Calculations on white tin (tin) (-1% biaxial strain parallel to (001)) with r2SCAN yield a mean density of states in a window of roughly ±0.2 eV centred on E_F of 0.445 states/eV per atom and a ⟨v_F⟩ of 13.19 10⁵ m/s.
Calculations on B2 NiMn (Pm-3m) with r2SCAN yield a mean density of states in a window of roughly ±0.2 eV centred on E_F of 0.484 states/eV per atom, a ⟨v_F⟩ of 4.835 10⁵ m/s, a spin polarization ratio near the Fermi energy of -36.31 % and a largest local spin magnetic moment μ_spin of 3.770 μB.